Cu3In2ScO6 (P-3m1, #164) by HSEsol -> calculated band gap 1.8 eV
copper aluminium ditelluride (CuAlTe2) (P3m1, #156), at 4 GPa by LDA -> volume per atom 25 Å³/atom